First-principles data

We ran a test of r2SCAN's magnetic order (no splitting calculated) on CrVOI2 (space group P42/mmc) (remark: not an altermagnet, but too close in energy to one to be ranked) and found that its average altermagnetic spin splitting (HSE06) is 0.000 eV. When SrBi5O9 (space group No. 1) is calculated with a test of r2SCAN+rVV10's magnetic order (no splitting calculated) (remark: not an altermagnet), the average altermagnetic spin splitting (HSE06) is 0.000 eV.